DFT results

We ran DFT-r2SCAN on Sr2MgPd4Al3 [#115] and found that its ωp is 4.88 eV, its Fermi-surface rms average of vF is 6.58 ×10⁵ m/s, its ρ·λ is 14.2 ×10⁻¹⁶ Ω m², its ωp,min is 4.10 eV, its ħω_p (max) is 5.23 eV and its product of bulk resistivity and mean free path (ρ0λ) along the optimal axis is 11.9 ×10⁻¹⁶ Ω m².
When Tl5Ca3Cl12 [#189] is calculated with r²SCAN+rVV10, the L* is 35, the CIELAB a* is -3, the CIELAB b* is -5 and the CIELAB chroma C* is 6.
When Y3Rh3Ga [#63] is calculated with DFT-r2SCAN, the product of resistivity and electron mean free path along the least favourable axis is 35.7 ×10⁻¹⁶ Ω m².
We ran DFT-r2SCAN on Fe2CoPt5 [#55] and found that its Fermi-level density of states is 0.47 per eV per atom.
We ran DFT-r2SCAN on Mg8IrBi2 [#12] and found that its formation energy per atom is -0.20 eV/atom.
When titanium(II) telluride [#194] is calculated with DFT-r2SCAN, the DOS(EF) (with SOC) is 0.47 per eV per atom.
When Sc6AsP3S2 [C2/m] is calculated with DFT-r2SCAN, the interband ε2 averaged over 800–2500 nm is 2.3.
When C21H14BrFO2S [#2] is calculated with r²SCAN+rVV10, the hole eff. mass (3° from a) is 2.0 m0 and the mh* (17° from c*) is 6.2 m0.
We ran r²SCAN+U+rVV10 on C6H14Cr3N2O10 [#2] and found that its avg. Bader charge (N) is -1.08 e, its avg. Bader charge (H) is 0.17 e, its avg. Bader charge (Cr) is 2.18 e, its avg. Bader charge (C) is 0.26 e and its avg. Bader charge (O) is -0.83 e.
When CaLaPd5Ga2 [#123] is calculated with DFT-r2SCAN, the 5d orbital population per La atom (occupied states) is 2.2, the La 5d-band center vs. EF (occupied states) is -3.01 eV, the 4f orbital population per La atom (occupied states) is 0.2, the La 4f-band center vs. EF (occupied states) is -2.80 eV, the 4d orbital population per Pd atom (occupied states) is 9.3 and the Pd 4d-band center vs. EF (occupied states) is -3.15 eV.
We ran r²SCAN+U shifted to the HSE06 gap on TlMnIn2O6 [P1] and found that its n(0) is 2.24, its electronic contribution to the dielectric constant is 5.00, its refractive index n (λ = 589 nm) is 2.39, its double refraction at long wavelengths is 0.113, its refractive-index anisotropy at 589 nm is 0.131 and its direct absorption edge (α = 1 μm⁻¹) is 2.44 eV.
When C7H7N5O3 [#2] is calculated with r²SCAN+rVV10, the electron density-of-states effective mass is 4.0 m0, the effective density of states in the conduction band at 300 K is 2e+20 per cm³, the energy separation to the next conduction band is 0.56 eV, the effective mass of holes is 7.6 m0, the hole DOS effective mass is 7.2 m0 and the effective density of states for holes at T = 300 K is 4.9e+20 per cm³.
When La2Zn3Si [#69] is calculated with DFT-r2SCAN, the stiffness coefficient c11 is 76.9 GPa, the stiffness coefficient c12 is 50.7 GPa, the stiffness coefficient c13 is 49.1 GPa, the stiffness coefficient c22 is 143 GPa, the stiffness coefficient c23 is 33.9 GPa and the stiffness coefficient c33 is 145 GPa.
We ran DFT-r2SCAN on BaCa3Mg2 [P4/mmm] (remark: metallic, and in good metals electrons carry most of the heat) and found that its ratio of bulk to shear moduli (K/G) is 1.54, its longitudinal speed of sound is 3.96 km s⁻¹, its transverse wave speed cT is 2.34 km s⁻¹, its average elastic wave velocity vm is 2.59 km s⁻¹, its Debye temperature TD is 228 K and its theoretical minimum κL is 0.42 W/m-K.
When 119Sn Mössbauer spectroscopy of SrAg2ZnSn [#44] is calculated with DFT-r2SCAN, the Sn isomer shift relative to CaSnO3 or SnO2 is 1.97 mm/s, the QS(Sn) is 0.64 mm/s, the EFG tensor eigenvalue Vzz for Sn is -7.11 ×10²¹ V/m² and the asymmetry parameter η of the Sn EFG tensor is 0.72.
We ran DFT-r2SCAN on TaMoGaC [#187] and found that its interband ε2 averaged over 800–2500 nm is 37.
When RbAgUTe3 [#63] is calculated with r²SCAN+rVV10, the avg. Bader charge (Rb) is 0.80 e, the avg. Bader charge (Ag) is 0.00 e, the avg. Bader charge (U) is 1.79 e and the avg. Bader charge (Te) is -0.86 e.
When Y5SiSe5 [#12] is calculated with r²SCAN+rVV10, the average Bader volume of Y is 15.6 Å^3, the average Bader volume of Si is 34.1 Å^3 and the average Bader volume of Se is 34.7 Å^3.
When Ca3IrIn [#69] is calculated with DFT-r2SCAN, the EFG tensor eigenvalue Vzz for In is -1.61 ×10²¹ V/m², the asymmetry parameter η of the In EFG tensor is 0.32, the magnitude of e²qQ/h at the In site is 30.0 MHz and the In NQR frequency ν_NQR (highest line) is 4.96 MHz.
We ran DFT-r2SCAN on Sr2Pt4Ga3Ge [#115] and found that its 4s orbital population per Ge atom (occupied states) is 1.5, its Ge 4s-band center vs. EF (occupied states) is -8.82 eV, its 4p orbital population per Ge atom (occupied states) is 2.9 and its Ge 4p-band center vs. EF (occupied states) is -3.45 eV.
We ran DFT-r2SCAN on CoInZrSe3 [#63] and found that its volume is 23.3 A^3/atom.
When CaThSi2O7 [#5] is calculated with DFT-HSE06, the calculated band-gap energy is 6.35 eV.
We ran DFT-r2SCAN on Ag2SbO4 [#91] and found that its band gap pressure coefficient is -1.5 meV/GPa, its calculated bandgap volume deformation potential αV is 0.16 eV, its calculated hydrostatic deformation potential of the lowest direct gap (dE/d ln V) is -0.17 eV, its slope of ln(magnetic moment) vs. ln(volume) is 0.16 and its hydrostatic bulk modulus is 110 GPa.
We ran DFT-r2SCAN on ZnSn(SO4)2 [#148] and found that its formation energy per atom is -1.47 eV/atom.
When Ta4W3 [#8] is calculated with DFT-r2SCAN (remark: metallic, and in good metals electrons carry most of the heat), the ratio of bulk to shear moduli (K/G) is 2.87, the longitudinal speed of sound is 4.50 km s⁻¹, the transverse wave speed cT is 2.19 km s⁻¹, the average elastic wave velocity vm is 2.46 km s⁻¹, the Debye temperature TD is 285 K and the theoretical minimum κL is 0.75 W/m-K.
We ran DFT-r2SCAN on IrBe2 [#63] and found that its absorption cross section per unit volume of a small sphere in water from 400 to 700 nm is 14 μm²/μm³ and its absorption cross section per unit volume of a small sphere in water from 700 to 1350 nm is 6.5 μm²/μm³.
We ran DFT-r2SCAN on BaPd5Ge2 [Immm] and found that its reflectance (λ = 450 nm) is 52 %, its reflectance (λ = 550 nm) is 53 %, its reflectance (λ = 633 nm) is 55 % and its reflectance (λ = 650 nm) is 55 %.
We ran DFT-r2SCAN on MoNi15Al4 [P4/mmm] and found that its average Bader volume of Mo is 12.5 Å^3, its average Bader volume of Ni is 12.6 Å^3 and its average Bader volume of Al is 5.1 Å^3.
When CH6N6O5 [P-1] is calculated with r²SCAN+rVV10, the hole effective mass at 14° from the a* axis is 8.5 m0, the hole eff. mass (26° from [11−1]) is 15 m0 and the effective mass of holes at 5° to the c-axis is 23 m0.
When ZrTaCu [P4/nmm] is calculated with DFT-r2SCAN, the interband ε2 at 0.5 eV is 63, the interband ε2 at 0.75 eV is 31, the interband ε2 at 1 eV is 24, the interband ε2 at 1.25 eV is 22, the interband ε2 at 1.5 eV is 20 and the interband ε2 at 2 eV is 22.
When NiGaTeO6 [P-31c] is calculated with r²SCAN+U, the rigidity modulus is 76.5 GPa, the E is 197 GPa, the Poisson ratio (ν) is 0.29, the ρ is 6.09 g/cm^3, the hydrostatic bulk modulus is 148 GPa and the elastic anisotropy index Aᵁ is 0.21.
We ran r²SCAN+rVV10 on PbZnInBr5 [#15] and found that its EFG tensor eigenvalue Vzz for Pb is -17.1 ×10²¹ V/m², its asymmetry parameter η of the Pb EFG tensor is 0.13, its EFG tensor eigenvalue Vzz for Zn is -1.22 ×10²¹ V/m², its asymmetry parameter η of the Zn EFG tensor is 0.37, its magnitude of e²qQ/h at the Zn site is 3.59 MHz and its Zn NQR frequency ν_NQR (highest line) is 1.05 MHz.